Computed values

BaPtAs (space group P213) by PBEsol => density of states within about 0.4 eV of the Fermi energy 0.424 states/eV per atom